First-principles data

HSE06 run on tetragonal TiNb₂Ru₃(101) surface [P4/mmm], 11.6 Å film finished: work function = 4.11 eV
PBEsol run on Si3C2Ge [Cm], (010) surface, 6.2 Å film finished: work function = 4.69 eV